Computed values

RP-structured Ba4Hf3O10, film with +2% equibiaxial strain in the (001) plane, I4/mmm symmetry, Ruddlesden-Popper prototype cell axes, a ≤ b / r2SCAN+rVV10 (remark: not checked against measurements; functionals give different space groups) / lattice constant a: 4.246 Å / lattice constant b: 4.246 Å / lattice constant c: 29.726 Å / volume per formula unit: 267.89 Å³ / mean bond angle at the anions that join octahedra: 179.2 degrees
perovskite BaTiO3 supercell of 8 formula units with 1 Ti replaced by In and another 1 by Ta, lowest-energy config. found, stress = 0, SG Cm, pseudocubic a ≤ b ≤ c / LDA (remark: not checked against measurements) / lattice constant a: 3.977 Å / lattice constant b: 3.977 Å / lattice constant c: 4.027 Å / volume per formula unit: 63.70 Å³ / mean bond angle at the anions that join octahedra: 174.3 degrees / largest deviation of a cell angle from 90°: 0.1 degrees
layered hexagonal (held flat) ZnO with Be on 8.33% of the cation sites, clamped to the wurtzite phase's (0001) plane at -2% biaxial strain, one quasi-random Zn44Be4O48 cell / PBEsol (remark: not checked against measurements) / lattice constant a: 3.118 Å / lattice constant c: 5.440 Å
wz-ZnS with a cation-site Cd concentration of 50%, zero pressure, one Zn24Cd24S48 SQS / HSE06 (remark: not checked against measurements) / lattice constant a: 4.000 Å / lattice constant c: 6.521 Å
w-Zn0.67Mg0.33O with 8.33% Ga and 4.17% compensating vacancies on the cation sublattice, zero pressure, one Zn26Mg16Ga4O48 SQS / PBEsol (remark: not checked against measurements) / lattice constant a: 3.250 Å / lattice constant c: 5.118 Å
(Zn, Sn) co-doped layered hexagonal GaN with 16.7% Zn and 16.7% Sn on the cation sites, layers held flat, zero pressure, one Ga32Zn8Sn8N48 SQS / r2SCAN+rVV10 (remark: not checked against measurements) / lattice constant a: 3.370 Å / lattice constant c: 4.784 Å
layered hexagonal (held flat) AlN with Ga on 12.5% of the cation sites and Gd on 12.5% of the cation sites, stress-free, one quasi-random Al36Ga6Gd6N48 cell / r2SCAN (remark: not checked against measurements) / lattice constant a: 3.393 Å / lattice constant c: 4.385 Å
polar orthorhombic (Pca21) ZrO2 with La on 6.25% of the cation sites and Cl on 3.12% of the anion sites, stress-free, one quasi-random Zr30La2O62Cl2 cell / LDA (remark: not checked against measurements) / lattice constant a: 5.273 Å / lattice constant b: 5.081 Å / lattice constant c: 5.089 Å
layered hexagonal (held flat) AlN with Mg on 8.33% of the cation sites and Hf on 8.33% of the cation sites, clamped to the wurtzite phase's (0001) plane at -3% biaxial strain, one quasi-random Al40Mg4Hf4N48 cell / r2SCAN+rVV10 (remark: not checked against measurements) / lattice constant a: 3.076 Å / lattice constant c: 4.683 Å
rutile TiO2 supercell (16 formula units) with 2 In and 1 W substituting for Ti atoms, lowest-energy configuration found, relaxed to zero stress, space group P1, parent rutile axes with a ≤ b / PBEsol (remark: not checked against measurements; the rutile cell can't hold a distortion that may lower it) / lattice constant a: 4.642 Å / lattice constant b: 4.655 Å / lattice constant c: 2.990 Å / volume per formula unit: 32.30 Å³ / largest deviation of a cell angle from 90°: 0.8 degrees
cubic zinc-blende GaN with 16.7% of the cations substituted by Sb, zero pressure, one Ga40Sb8N48 SQS / r2SCAN (remark: not checked against measurements) / lattice constant a: 4.614 Å
polar orthorhombic (Pca21) ZrO2 with Ca on 6.25% of the cation sites and Nb on 12.5% of the cation sites, zero pressure, one Zr26Nb4Ca2O64 SQS / HSE06 (remark: not checked against measurements) / lattice constant a: 5.273 Å / lattice constant b: 5.049 Å / lattice constant c: 5.095 Å
polar o-Hf0.75Zr0.25O2 with 6.25% of the cations replaced by Si, zero pressure, one Hf23Zr7Si2O64 SQS / LDA (remark: not checked against measurements) / lattice constant a: 5.216 Å / lattice constant b: 4.957 Å / lattice constant c: 4.978 Å
sphalerite-type ZnO with Na and Ga occupying 16.7% and 16.7% of the cation sublattice, respectively, zero pressure, one Zn32Na8Ga8O48 SQS / r2SCAN+rVV10 (remark: not checked against measurements) / lattice constant a: 4.592 Å
dipalladium silicide (space group No. 189), in the Fe2P structure / RPBE / lattice constant a: 6.570 Å / lattice constant c: 3.543 Å; vs lab value: a = 6.496, c = 3.433 Å (Fe2P type)
perovskite SrTiO3/SrHfO3 (001) superlattice, 3/1 SL, zero-stress cell, space group 7 (Pc), pseudocubic frame, a ≤ b / r2SCAN+rVV10 (remark: not checked against measurements; its symmetry isn't settled) / lattice constant a: 3.944 Å / lattice constant b: 3.944 Å / lattice constant c: 3.947 Å / volume per formula unit: 61.41 Å³ / mean bond angle at the anions that join octahedra: 168.6 degrees / largest deviation of a cell angle from 90°: 0.1 degrees
Cd-substituted rocksalt MgO (2 Cd_Mg per 16-f.u. cell), one quasi-random cell, stress-free, space group Fmmm, pseudocubic axes a ≤ b ≤ c / LDA (remark: not checked against measurements) / lattice constant a: 4.239 Å / lattice constant b: 4.239 Å / lattice constant c: 4.239 Å / volume per formula unit: 19.04 Å³ / largest deviation of a cell angle from 90°: 0.2 degrees
sphalerite-type AlN with Ga and Y occupying 8.33% and 8.33% of the cation sublattice, respectively, zero pressure, one Al40Ga4Y4N48 SQS / PBEsol (remark: not checked against measurements) / lattice constant a: 4.456 Å
zb-ZnO:Al with Al on 12.5% of cation sites and compensating cation vacancies on 6.25%, zero pressure, one Zn39Al6O48 SQS / r2SCAN / lattice constant a: 4.522 Å
layered hexagonal (held flat) AlN with Zn on 16.7% of the cation sites and Ti on 16.7% of the cation sites, clamped to the wurtzite phase's (0001) plane at -3% biaxial strain, one quasi-random Al32Zn8Ti8N48 cell / LDA (remark: not checked against measurements) / lattice constant a: 3.048 Å / lattice constant c: 4.672 Å
(Li, Hf) co-doped layered hexagonal GaN with 12.5% Li and 25% Hf on the cation sites, layers held flat, zero pressure, one Ga30Hf12Li6N48 SQS / LDA (remark: not checked against measurements) / lattice constant a: 3.420 Å / lattice constant c: 4.530 Å
vacancy-compensated Ca-doped zinc-blende AlN (6.25% of cation sites substituted, 2.08% of N sites vacant), zero pressure, one Al45Ca3N47 SQS / r2SCAN (remark: not checked against measurements) / lattice constant a: 4.421 Å
platinum dialuminide (space group No. 225), CaF2-type, at a constant hydrostatic pressure of −2 GPa / r2SCAN / lattice constant a: 5.928 Å; vs lab value: PtAl2 (cubic, Fm-3m) at ambient pressure: a = 5.922 Å
layered hexagonal (held flat) GaN with Sr on 12.5% of the cation sites and Sn on 12.5% of the cation sites, stress-free, one quasi-random Ga36Sr6Sn6N48 cell / LDA (remark: not checked against measurements) / lattice constant a: 3.443 Å / lattice constant c: 4.744 Å
GaN in the flat-layer P6_3/mmc-type hexagonal structure (planarity imposed), 8.33% of cation sites occupied by In, epitaxially strained to the (0001) plane of the wurtzite phase at +1% biaxial strain, single Ga44In4N48 SQS / r2SCAN (remark: not checked against measurements) / lattice constant a: 3.246 Å / lattice constant c: 5.065 Å
SrZrO3 (perovskite, 8 f.u.) with In-for-Zr substitution (×1) and interstitial H (×1), lowest-energy configuration found, zero stress, space group P1, pseudocubic axes with a ≤ b ≤ c / r2SCAN+rVV10 (remark: not checked against measurements) / lattice constant a: 4.096 Å / lattice constant b: 4.111 Å / lattice constant c: 4.125 Å / volume per formula unit: 69.44 Å³ / mean bond angle at the anions that join octahedra: 154.7 degrees / largest deviation of a cell angle from 90°: 0.7 degrees
perovskite BaTiO3 with 1 In for Ti and 1 interstitial H in 8 formula units, lowest arrangement found, stress-free, space group P1, pseudocubic axes a ≤ b ≤ c / r2SCAN+rVV10 (remark: not checked against measurements) / lattice constant a: 4.009 Å / lattice constant b: 4.043 Å / lattice constant c: 4.094 Å / volume per formula unit: 66.37 Å³ / mean bond angle at the anions that join octahedra: 172.5 degrees / largest deviation of a cell angle from 90°: 0.3 degrees
sphalerite-type Al0.75Sc0.25N with Mg and Zr occupying 8.33% and 8.33% of the cation sublattice, respectively, zero pressure, one Al28Sc12Zr4Mg4N48 SQS / r2SCAN+rVV10 (remark: not checked against measurements) / lattice constant a: 4.569 Å
cubic zinc-blende ZnS with 25% of the cations substituted by Ca, zero pressure, one Zn36Ca12S48 SQS / LDA (remark: not checked against measurements) / lattice constant a: 5.461 Å
(Sr, Zr) co-doped layered hexagonal AlN with 4.17% Sr and 4.17% Zr on the cation sites, layers held flat, zero pressure, one Al44Sr2Zr2N48 SQS / LDA (remark: not checked against measurements) / lattice constant a: 3.333 Å / lattice constant c: 4.202 Å
h-BN-like Zn0.67Mg0.33O with 4.17% La and 2.08% compensating vacancies on the cation sublattice, constrained to be planar, zero pressure, one Zn29Mg16La2O48 SQS / PBEsol (remark: not checked against measurements) / lattice constant a: 3.475 Å / lattice constant c: 4.412 Å
polar orthorhombic (Pca21) Hf0.5Zr0.5O2 with Mg on 6.25% of the cation sites and Nb on 12.5% of the cation sites, zero pressure, one Hf13Zr13Nb4Mg2O64 SQS / r2SCAN+rVV10 (remark: not checked against measurements) / lattice constant a: 5.238 Å / lattice constant b: 5.008 Å / lattice constant c: 5.045 Å